Task: estimate the PBEsol result for the Ni₂AgSi(110) surface (P4/mmm, No. 123) (t_film = 7.7 Å).
Answer: E_vac − E_F 4.64 eV

Task: estimate the HSE06 result for the Zr₂Co₂Al(100) surface (Immm, No. 71) (t_film = 4.0 Å) (remark: doubtful).
Answer: E_vac − E_F 4.12 eV

Q: What does PBEsol give for a (100) film of Tc2P3 (about 10 Å thick, with As for the outermost P)?
A: The E_vac − E_F is 4.93 eV.

Task: estimate the PBEsol result for the Ru₄Ir₅(110) surface (I4/mmm, No. 139) (t_film = 11.4 Å).
Answer: E_vac − E_F 5.36 eV

Q: What does r²SCAN give for the Sc₅RhIn₄(101) surface (P4/mmm, No. 123) (t_film = 12.5 Å)?
A: The E_vac − E_F is 3.46 eV.

Q: What does r²SCAN+SOC give for the (100) surface of Au3InSb2 (I4/mmm) (4.0 Å film) (remark: doubtful)?
A: The E_vac − E_F is 4.91 eV.

Task: estimate the HSE06 result for the Mg₄Ag₃Ge(112̄0) surface (R3̄m, No. 166) (t_film = 4.7 Å).
Answer: E_vac − E_F 3.89 eV

Task: estimate the PBEsol result for the (010) surface of La2ZnRhO6 (P21/c) (5.7 Å film).
Answer: E_vac − E_F 4.95 eV

Task: estimate the r²SCAN result for the RhAl₆Ge₂(101̄0) surface (P6̄2m, No. 189) (t_film = 11.6 Å).
Answer: E_vac − E_F 3.83 eV

Task: estimate the HSE06 result for the ScIrCoIn(110) surface (F4̄3m, No. 216) (t_film = 6.7 Å).
Answer: E_vac − E_F 4.04 eV

Task: estimate the LDA result for the (100) surface of UAsS (P4/nmm) (7.6 Å film).
Answer: E_vac − E_F 4.21 eV

Task: estimate the optB88-vdW result for the (100) surface of Y3Pd2 (P4/mbm) (7.7 Å film).
Answer: E_vac − E_F 3.43 eV

Task: estimate the HISS result for the Ca₆AuSb₂(101̄0) surface (P6̄2m, No. 189) (t_film = 7.1 Å).
Answer: E_vac − E_F 2.89 eV

Q: What does PBEsol give for the Cs₂VF₄(001) surface (I4/mmm, No. 139) (t_film = 21.9 Å) (remark: not the ground state)?
A: The E_vac − E_F is 1.33 eV.

Task: estimate the rev-vdW-DF2 result for the Nb₅WMo₄(101) surface (P4/mmm, No. 123) (t_film = 6.3 Å).
Answer: E_vac − E_F 4.05 eV

Task: estimate the HSE06 result for the Pt₃Al₂(0001) surface (P6₃/mmc, No. 194) (t_film = 6.5 Å) (remark: doubtful).
Answer: E_vac − E_F 4.89 eV